DFT results

Calculations on germanium on the gallium site in ScGaAl$_{2}$O$_{6}$ (R3, no. 146) (substituted fraction x = 1/4) with PBE (remark: doubtful: it includes the strain energy of another functional's geometry) yield a substitution energy of 2.47 eV.

With PBEsol, we obtain for Ag$_{2}$Cr$_{3}$Se$_{5}$STe (P31m, no. 157) a theoretical density of 6.890 g/cm^3, a ⟨d$_{NN}$⟩ of 2.421 Å, a unit-cell edge length a of 5.551 Å, a lattice parameter c of 8.364 Å, a S–neighbour distance averaged over the 3 closest atoms of 2.259 Å and a Se–neighbour distance averaged over the 3 closest atoms of 2.401 Å.

With HSEsol, we obtain for indium on the germanium site (site 2 of 3) in Ge$_{3}$BrI$_{5}$ (P3m1, no. 156) (In doping level: 16.7%) (remark: doubtful) a total spin moment per cell of 0.957 μB.

Calculations on the (100) surface of CoNiGeSi (P2$_{1}$, no. 4) (slab thickness = 9.0 Å) with PBE yield a surface energy γ of 0.87 J/m^2.